orthorhombic Ca₆PdAu₅ [#65] by r2SCAN meta-GGA -> G 22.8 GPa, Young's modulus E 60.2 GPa, Poisson's ratio ν 0.32, ρ 7.98 g/cm^3, inverse volume compressibility 56.5 GPa, universal anisotropy index A^U 0.09
orthorhombic ordered W₁.₅Mo₁.₅B₂ [#38] by r2SCAN meta-GGA -> G 189 GPa, Young's modulus E 477 GPa, Poisson's ratio ν 0.26, ρ 12.8 g/cm^3, inverse volume compressibility 332 GPa, universal anisotropy index A^U 0.08
monoclinic Ag₃V₄S₈ [#8] by r2SCAN meta-GGA -> G 28.7 GPa, Young's modulus E 76.0 GPa, Poisson's ratio ν 0.32, ρ 4.65 g/cm^3, inverse volume compressibility 71.3 GPa, universal anisotropy index A^U 1.6
Sr2YF8 [P-1] by r2SCAN meta-GGA -> G 29.0 GPa, Young's modulus E 74.6 GPa, Poisson's ratio ν 0.29, ρ 4.57 g/cm^3, inverse volume compressibility 48.0 GPa, universal anisotropy index A^U 3.2
monoclinic Na₂ZrSe₃ [#12] by r2SCAN meta-GGA -> G 25.9 GPa, Young's modulus E 63.7 GPa, Poisson's ratio ν 0.23, ρ 4.32 g/cm^3, inverse volume compressibility 38.7 GPa, universal anisotropy index A^U 0.27
orthorhombic Sc₈FeSn₂ [#71] by r2SCAN meta-GGA -> G 40.3 GPa, Young's modulus E 101 GPa, Poisson's ratio ν 0.25, ρ 4.49 g/cm^3, inverse volume compressibility 68.3 GPa, universal anisotropy index A^U 0.18
La4PS3 [I4/mmm] by r2SCAN+rVV10 -> G 46.7 GPa, Young's modulus E 119 GPa, Poisson's ratio ν 0.27, ρ 5.49 g/cm^3, inverse volume compressibility 85.3 GPa, universal anisotropy index A^U 1.7
tetragonal FeNiCu₂ [#99] by r2SCAN meta-GGA -> G 69.5 GPa, Young's modulus E 184 GPa, Poisson's ratio ν 0.32, ρ 8.83 g/cm^3, inverse volume compressibility 174 GPa, universal anisotropy index A^U 1.6
orthorhombic YFeAl₄ [#51] by r2SCAN meta-GGA -> G 68.7 GPa, Young's modulus E 165 GPa, Poisson's ratio ν 0.20, ρ 4.08 g/cm^3, inverse volume compressibility 92.5 GPa, universal anisotropy index A^U 0.37
tetragonal ordered Cd₀.₅Zn₀.₅Te [#115] by r2SCAN+rVV10 -> G 18.1 GPa, Young's modulus E 48.1 GPa, Poisson's ratio ν 0.33, ρ 5.76 g/cm^3, inverse volume compressibility 47.1 GPa, universal anisotropy index A^U 0.78
cubic Co₃NiSi₈ [#221] by r2SCAN meta-GGA -> G 86.0 GPa, Young's modulus E 225 GPa, Poisson's ratio ν 0.31, ρ 5.06 g/cm^3, inverse volume compressibility 195 GPa, universal anisotropy index A^U 0.64
cubic Mg₃Ni₂Si [#227] by r2SCAN meta-GGA -> G 69.6 GPa, Young's modulus E 169 GPa, Poisson's ratio ν 0.21, ρ 4.09 g/cm^3, inverse volume compressibility 98.0 GPa, universal anisotropy index A^U 0.02